At the BEEF-vdW level, intermetallic ZrTa2Ir9 (P4/mmm, tetragonal) shows an average DOS within approximately ±0.4 eV of the Fermi level of 0.516 states/eV per atom.

According to DFT-r2SCAN, a neutral germanium-on-tin antisite (GeSn) in SnHf2GeO8 (Pmmm, orthorhombic) (48-atom cell, from the pure elements) has an energy of formation of 0.15 eV.

At the rev-vdW-DF2 level, aluminum substituting for germanium (AlGe) (next to 1 Ga and 2 Ge) in calcium gallium germanide Ca3Ga2Ge4 (C2/m, monoclinic) (1 in 12) (remark: doubtful: it includes the strain energy of another functional's geometry) shows a substitution energy E_sub of 0.27 eV.

According to HSEsol, a (100) surface slab of intermetallic Cu8Al (about 8 Å thick ({110} on the underlying cubic axes)) (remark: doubtful) has an average DOS within approximately ±0.2 eV of the Fermi level of 0.229 states/eV per atom.